Calculated properties

Compound  Space group  Case  Theory  Remark  Result
borosilicate glass with 4 B per 15 Si and one extra Ga atom  -  Fermi level at mid-gap  r²SCAN  not checked against measurements; the glass is a bond-switching model  energetically favored charge state 1 e
an extra Mg atom in organosilicate glass (SiCOH) with one methyl group to each Si  -  Fermi level at mid-gap  DD-PBE0 on r2SCAN geometries  not checked against measurements; the glass is a bond-switching model  energetically favored charge state 2 e
Si  Fd-3m, cubic  positive (interstitial-type) Frank partial with an H interstitial, Burgers vector 1/3⟨111⟩, line along ⟨110⟩, fault plane (111), core structure: 5/7 ring, with every atom fourfold, one defect per 15.4 Å of line  HSE06 on r2SCAN geometries  not checked against measurements  equilibrium charge state q at the dislocation core for E_F = E_VBM + E_g/2 0.00 e; most stable charge state in the bulk with the Fermi level at mid-gap 1 e; charge transition level ε(+1/0) at the dislocation core, relative to the bulk VBM 0.54 eV; charge transition level ε(+1/-1) in the bulk, relative to the VBM 0.81 eV
Ru atom inserted into amorphous Zn₂SiO₄  -  Fermi level at mid-gap  r²SCAN  not checked against measurements; a learned potential made the glass  energetically favored charge state 2 e
one excess Mo atom in amorphous Si-rich silicon nitride (SiN) hydrogenated to 13 at.% H  -  Fermi level at mid-gap  HSE06 on r2SCAN geometries  not checked against measurements; the glass is a bond-switching model; no lower charge was tried  energetically favored charge state 0.00 e
borosilicate glass with 4 B per 15 Si and one extra Na atom  -  Fermi level at mid-gap  PBEsol on r2SCAN geometries  not checked against measurements; the glass is a bond-switching model  energetically favored charge state 1 e
single Zn impurity in carbon-doped silicon oxide (SiCOH) with 25% CH₂ bridging  -  Fermi level at mid-gap  r²SCAN  not checked against measurements; the glass is a bond-switching model; no lower charge was tried  energetically favored charge state 0.00 e
an extra Co atom in hydrogenated amorphous silicon carbide (SiC:H) with 42% H  -  Fermi level at mid-gap  r²SCAN  not checked against measurements; the glass is a bond-switching model  energetically favored charge state 0.00 e
SiC  P63mc  C vacancy at the C core of the basal 90° Shockley partial, 4H polytype, Burgers vector 1/3⟨1-100⟩, line along ⟨11-20⟩, glide plane (0001), core structure: glide set, with the double-period reconstruction, one defect per 12.3 Å of line  HSE06 on r2SCAN geometries  not checked against measurements  equilibrium charge state q at the dislocation core for E_F = E_VBM + E_g/2 0.00 e; most stable charge state in the bulk with the Fermi level at mid-gap 2 e; charge transition level ε(+2/+1) at the dislocation core, relative to the bulk VBM 0.63 eV; charge transition level ε(+1/0) at the dislocation core, relative to the bulk VBM 0.69 eV; charge transition level ε(0/-2) at the dislocation core, relative to the bulk VBM 2.49 eV; charge transition level ε(+2/+1) in the bulk, relative to the VBM 1.67 eV
GaAs  F-43m, cubic  substitutional Ga on the As site at a perfect screw dislocation, Burgers vector 1/2⟨110⟩, line along ⟨110⟩, core structure: glide set, reconstructed with a double period, one defect per 16.0 Å of line  HSE06 on r2SCAN geometries  not checked against measurements  equilibrium charge state q at the dislocation core for E_F = E_VBM + E_g/2 0.00 e; most stable charge state in the bulk with the Fermi level at mid-gap -1 e; charge transition level ε(0/-1) at the dislocation core, relative to the bulk VBM 0.76 eV; charge transition level ε(-1/-2) at the dislocation core, relative to the bulk VBM 0.96 eV; charge transition level ε(+1/0) in the bulk, relative to the VBM 0.13 eV; charge transition level ε(0/-1) in the bulk, relative to the VBM 0.33 eV
one Ba interstitial in FSG (SiOF) with 7% F  -  Fermi level at mid-gap  PBEsol on r2SCAN geometries  not checked against measurements; the glass is a bond-switching model  energetically favored charge state 2 e
an extra K atom in hydrogenated amorphous silicon, with 10% H  -  Fermi level at mid-gap  r2SCAN+rVV10 on r2SCAN geometries  not checked against measurements; a learned potential made the glass  energetically favored charge state 1 e
single Li atom inserted into an amorphous SiN:H network with 20 at.% H  -  Fermi level at mid-gap  r²SCAN  not checked against measurements; the glass is a bond-switching model  energetically favored charge state 1 e
Na atom inserted into amorphous Ga₂O₃  -  Fermi level at mid-gap  HSE06 on r2SCAN geometries  not checked against measurements; a learned potential made the glass  energetically favored charge state 1 e
In atom inserted into amorphous Al₃O₃N  -  Fermi level at mid-gap  r2SCAN+rVV10 on r2SCAN geometries  not checked against measurements; a learned potential made the glass  energetically favored charge state 1 e
Zn atom inserted into amorphous AlN  -  Fermi level at mid-gap  r²SCAN  not checked against measurements; a learned potential made the glass; no lower charge was tried  energetically favored charge state 0.00 e